| Compound | Space group | Theory | Remark | Formation energy referenced to the P63 phases of La₃MnGaS₇ and La₃MnInS₇ [meV/atom] |
|---|---|---|---|---|
| GaInLa₆Mn₂S₁₄ | No. 143 | DFT-LDA | not the ground state; doubtful: it includes the strain energy of another functional's geometry | 1.694 |